DFT results

Crystal  Symmetry  Theory  G$_{Hill}$ [GPa]  Aggregate Young's modulus Y (VRH) [GPa]  C$_{11}$ [GPa]  C$_{12}$ [GPa]  C$_{13}$ [GPa]  C$_{33}$ [GPa]
IrRhCu$_{6}$  P$\bar{6}$m2  PET-OMAD-S (machine-learned potential)  46.73  129.6  262.2  193.8  120.6  325.8